Simulation summary

AgIn5 (P4/mmm) by r2SCAN => silver 4d density of states at the Fermi energy per eV per silver atom 0.051, indium 5s density of states at the Fermi energy per eV per indium atom 0.15, indium 5p density of states at the Fermi energy per eV per indium atom 0.34
Co₄Ga (P1̄, #2) by r2SCAN => cobalt 3d density of states at the Fermi energy per eV per cobalt atom 0.73, gallium 4s density of states at the Fermi energy per eV per gallium atom 0.053, gallium 4p density of states at the Fermi energy per eV per gallium atom 0.22
Er₃NiAl₃Ge₂ (P6̄2m, #189) by r2SCAN => erbium 5d density of states at the Fermi energy per eV per erbium atom 0.53, nickel 3d density of states at the Fermi energy per eV per nickel atom 0.67, aluminum 3p density of states at the Fermi energy per eV per aluminum atom 0.24, germanium 4s density of states at the Fermi energy per eV per germanium atom 0.032, germanium 4p density of states at the Fermi energy per eV per germanium atom 0.18
Au8SnSb6 (P-1) by r2SCAN => gold 5d density of states at the Fermi energy per eV per gold atom 0.089, tin 5s density of states at the Fermi energy per eV per tin atom 0.078, tin 5p density of states at the Fermi energy per eV per tin atom 0.42, antimony 5s density of states at the Fermi energy per eV per antimony atom 0.044, antimony 5p density of states at the Fermi energy per eV per antimony atom 0.41
PuHfCl₆ (C2/m, #12) by r²SCAN+rVV10 => plutonium 6d density of states at the Fermi energy per eV per plutonium atom 0.077, plutonium 5f density of states at the Fermi energy per eV per plutonium atom 0.96, hafnium 5d density of states at the Fermi energy per eV per hafnium atom 0.37, chlorine 3p density of states at the Fermi energy per eV per chlorine atom 0.016
La6AgGa (I4/mmm) by r2SCAN => lanthanum 5d density of states at the Fermi energy per eV per lanthanum atom 0.77, lanthanum 4f density of states at the Fermi energy per eV per lanthanum atom 0.091, silver 4d density of states at the Fermi energy per eV per silver atom 0.071, gallium 4s density of states at the Fermi energy per eV per gallium atom 0.014, gallium 4p density of states at the Fermi energy per eV per gallium atom 0.59
Ca₃Pt₅Al₆ (Pmmn, #59) by r2SCAN => calcium 3d density of states at the Fermi energy per eV per calcium atom 0.33, platinum 5d density of states at the Fermi energy per eV per platinum atom 0.22, aluminum 3p density of states at the Fermi energy per eV per aluminum atom 0.47
Cu₃CoS₄ (I4̄2m, #121) by r2SCAN => copper 3d density of states at the Fermi energy per eV per copper atom 0.56, cobalt 3d density of states at the Fermi energy per eV per cobalt atom 1.17, sulfur 3p density of states at the Fermi energy per eV per sulfur atom 0.72
W₄MoCr (P4/mmm, #123) by r2SCAN => tungsten 5d density of states at the Fermi energy per eV per tungsten atom 0.39, molybdenum 4d density of states at the Fermi energy per eV per molybdenum atom 0.34, chromium 3d density of states at the Fermi energy per eV per chromium atom 0.73
Y₃Co₃Ni (Cmcm, #63) by r2SCAN => yttrium 4d density of states at the Fermi energy per eV per yttrium atom 0.50, cobalt 3d density of states at the Fermi energy per eV per cobalt atom 0.56, nickel 3d density of states at the Fermi energy per eV per nickel atom 0.87
RuAu₅Zn₆ (Cmmm, #65) by r2SCAN => ruthenium 4d density of states at the Fermi energy per eV per ruthenium atom 1.18, gold 5d density of states at the Fermi energy per eV per gold atom 0.087, zinc 3d density of states at the Fermi energy per eV per zinc atom 0.007
GdPdIn2 (Cmcm) by r2SCAN => gadolinium 5d density of states at the Fermi energy per eV per gadolinium atom 0.64, gadolinium 4f density of states at the Fermi energy per eV per gadolinium atom 0.040, palladium 4d density of states at the Fermi energy per eV per palladium atom 0.13, indium 5s density of states at the Fermi energy per eV per indium atom 0.045, indium 5p density of states at the Fermi energy per eV per indium atom 0.34
Y3Rh9Sn3Si2 (P-62m) by r2SCAN => yttrium 4d density of states at the Fermi energy per eV per yttrium atom 0.14, rhodium 4d density of states at the Fermi energy per eV per rhodium atom 0.17, tin 5s density of states at the Fermi energy per eV per tin atom 0.042, tin 5p density of states at the Fermi energy per eV per tin atom 0.12, silicon 3p density of states at the Fermi energy per eV per silicon atom 0.092
NaEuP₂S₆ (P1̄, #2) by r2SCAN => europium 5d density of states at the Fermi energy per eV per europium atom 0.079, europium 4f density of states at the Fermi energy per eV per europium atom 2.86, phosphorus 3p density of states at the Fermi energy per eV per phosphorus atom 0.042, sulfur 3p density of states at the Fermi energy per eV per sulfur atom 0.39
ZrZnAl (P-6m2) by r2SCAN => zirconium 4d density of states at the Fermi energy per eV per zirconium atom 0.79, zinc 3d density of states at the Fermi energy per eV per zinc atom 0.017, aluminum 3p density of states at the Fermi energy per eV per aluminum atom 0.13
CaBi₂RuO₈ (P2/m, #10) by r2SCAN => calcium 3d density of states at the Fermi energy per eV per calcium atom 0.005, bismuth 6s density of states at the Fermi energy per eV per bismuth atom 0.034, bismuth 6p density of states at the Fermi energy per eV per bismuth atom 0.002, ruthenium 4d density of states at the Fermi energy per eV per ruthenium atom 0.072, oxygen 2p density of states at the Fermi energy per eV per oxygen atom 0.025
Y₃Ni₅Al₁₉ (Cmcm, #63) by r2SCAN => yttrium 4d density of states at the Fermi energy per eV per yttrium atom 0.44, nickel 3d density of states at the Fermi energy per eV per nickel atom 0.19, aluminum 3p density of states at the Fermi energy per eV per aluminum atom 0.18
CuIn2SeS3 (P1) by r2SCAN => copper 3d density of states at the Fermi energy per eV per copper atom 1.01, indium 5s density of states at the Fermi energy per eV per indium atom 0.010, indium 5p density of states at the Fermi energy per eV per indium atom 0.040, selenium 4p density of states at the Fermi energy per eV per selenium atom 0.74, sulfur 3p density of states at the Fermi energy per eV per sulfur atom 0.50
Tl₃NpTi₂Te₆ (C2/m, #12) by r²SCAN+rVV10 => tellurium 5p density of states at the Fermi energy per eV per tellurium atom 0.004
Ba2CuIn7 (P-4m2) by r2SCAN => barium 5d density of states at the Fermi energy per eV per barium atom 0.32, copper 3d density of states at the Fermi energy per eV per copper atom 0.10, indium 5s density of states at the Fermi energy per eV per indium atom 0.039, indium 5p density of states at the Fermi energy per eV per indium atom 0.27
CoNi₃P₂ (Ibam, #72) by r2SCAN => cobalt 3d density of states at the Fermi energy per eV per cobalt atom 0.64, nickel 3d density of states at the Fermi energy per eV per nickel atom 0.50, phosphorus 3p density of states at the Fermi energy per eV per phosphorus atom 0.32
TaW4Mo (P21/m) by r2SCAN => tantalum 5d density of states at the Fermi energy per eV per tantalum atom 0.23, tungsten 5d density of states at the Fermi energy per eV per tungsten atom 0.28, molybdenum 4d density of states at the Fermi energy per eV per molybdenum atom 0.34
Ba₂Au₁₇ (R3̄m, #166) by r2SCAN => barium 5d density of states at the Fermi energy per eV per barium atom 0.22, gold 5d density of states at the Fermi energy per eV per gold atom 0.051
Rh₃Se₄ (P1̄, #2) by r2SCAN => rhodium 4d density of states at the Fermi energy per eV per rhodium atom 0.61, selenium 4p density of states at the Fermi energy per eV per selenium atom 0.26